DFT results

Within r²SCAN, Sn3NiN [Cmcm] is found to have a lowest optical phonon at the zone centre (negative if imaginary) of -203.9 cm⁻¹. Within SevenNet-l3i5+D3(BJ) (machine-learned potential), LiSb<sub>3</sub>O<sub>4</sub>Br<sub>2</sub> [Amm2] is found to have a lowest optical phonon at the zone centre (negative if imaginary) of 59.90 cm⁻¹. MoCuAl<sub>4</sub> [I4/mmm] was studied in PET-MAD-S 1.6 (machine-learned potential), where its lowest optical phonon at the zone centre (negative if imaginary) equals 29.93 cm⁻¹. KBaAs [F-43m] was studied in HSE06, where its lowest optical phonon at the zone centre (negative if imaginary) equals 103.9 cm⁻¹. InGa<sub>3</sub>P<sub>3</sub>Sb [R3m] (+0.5% (0001) biaxial strain) was studied in SevenNet-0 (machine-learned potential), where its lowest optical phonon at the zone centre (negative if imaginary) equals 37.25 cm⁻¹. Ca<sub>4</sub>N<sub>2</sub>HBr [R-3m] was studied in GGA-PBEsol, where its lowest optical phonon at the zone centre (negative if imaginary) equals 66.52 cm⁻¹, its mean electronic relative permittivity equals 5.273, its long-wavelength refractive index (mean over directions) equals 2.296 and its birefringence (extraordinary less ordinary index) equals -0.026. Within GGA-PBEsol, L21 MnCo<sub>2</sub>Al (+0.8% (001) biaxial strain) is found to have a lowest optical phonon at the zone centre (negative if imaginary) of 240.6 cm⁻¹. InScCu2O2Te2 [P4mm] was studied in PET-OMat-S (machine-learned potential), where its lowest optical phonon at the zone centre (negative if imaginary) equals 20.38 cm⁻¹. Within GGA-PBEsol, RaSr<sub>2</sub>Se<sub>3</sub> [P-3m1] (-1% (11-20) biaxial strain) is found to have a lowest optical phonon at the zone centre (negative if imaginary) of 59.30 cm⁻¹, a mean electronic relative permittivity of 5.477 and a long-wavelength refractive index (mean over directions) of 2.340. Within GGA-PBEsol, α-V<sub>2</sub>O<sub>5</sub> (-1% (001) biaxial strain) is found to have a lowest optical phonon at the zone centre (negative if imaginary) of 63.25 cm⁻¹, a mean electronic relative permittivity of 5.284 and a long-wavelength refractive index (mean over directions) of 2.299. Experimentally, unstrained V2O5 (Pmmn) has an electronic permittivity of 4 and a refractive index of 2.42. Cd<sub>2</sub>SeTe [I-42d] (under an applied pressure of 1.5 GPa) was studied in GGA-PBEsol, where its lowest optical phonon at the zone centre (negative if imaginary) equals 32.33 cm⁻¹. Within N12, BaCaSe<sub>2</sub> [P6<sub>3</sub>/mmc] (lattice fixed to that of BaCaS<sub>2</sub>) is found to have a lowest optical phonon at the zone centre (negative if imaginary) of 70.11 cm⁻¹, a mean electronic relative permittivity of 6.052, a long-wavelength refractive index (mean over directions) of 2.460 and a birefringence (extraordinary less ordinary index) of 0.152.